Simulation summary

We ran r2SCAN ΔSCF on r2SCAN+rVV10 geometries on a surface O atom (bonded to H and Si, and to Hf of the adsorbate; level with the adsorbate-free surface's top heavy atom) beside the adsorbed product of the step O-Hf(NEtMe)3* + tBuOH → O-Hf(NEtMe)2(OtBu)* + HNEtMe (earlier: Hf(NEtMe)4 binds at O-H and loses NEtMe as HNEtMe) on (101) surface of α-cristobalite SiO<sub>2</sub> with a single-silanol density of 4.9 nm⁻² (0.61 nm⁻² coverage) (remark: its lab check passed, but had no case like this; the product may have lower forms) and found that its O 1s binding energy (referenced to the vacuum level of the adsorbate-free surface, calibrated to one measured line) is 538.78 eV, its ΔE<sub>B</sub>(O 1s) relative to the substrate line is 0.81 eV, its ΔBE_initial(O 1s) vs. substrate peak is 0.72 eV and its final-state relaxation term in BE(O 1s) − BE(substrate O 1s) is 0.09 eV.